Within HSE06 hybrid DFT, WZnMg2O6 in R3, #146 is found to have a calculated Eg^dir of 4.65 eV.
TaCsS3 in P6_3mc, #186 was studied in HSE06 hybrid DFT, where its calculated Eg^dir equals 1.06 eV.
Within HSE06 hybrid DFT, TcF4 in Cmce, #64 is found to have a calculated Eg^dir of 3.34 eV.
Within HSE06 hybrid DFT, NiCs2O2 in I4/mmm, #139 is found to have a calculated Eg^dir of 4.23 eV.
alpha-CdSO4 was studied in HSE06 hybrid DFT, where its calculated Eg^dir equals 5.56 eV.
Al2AgLiS4 in I-4, #82 was studied in HSE06 hybrid DFT, where its calculated Eg^dir equals 4.15 eV.
Within r2SCAN meta-GGA, brannerite-type MgV2O6 in C2/m is found to have a calculated Eg^dir of 3.01 eV.
Within r2SCAN+rVV10, HgBaF4 in I4_1/amd, #141 is found to have a calculated Eg^dir of 2.99 eV.
Within HSE06 hybrid DFT, PdNa4Se3 in Immm, #71 is found to have a calculated Eg^dir of 1.63 eV.
La2CsBr5 in I4/mcm, #140 was studied in r2SCAN meta-GGA, where its calculated Eg^dir equals 0.40 eV.
LiBeNbO3 in P3m1 (no spin) was studied in r2SCAN meta-GGA, where its calculated Eg^dir equals 2.19 eV.
Within HSE06 hybrid DFT, RuPI in P2_13, #198 is found to have a calculated Eg^dir of 1.40 eV.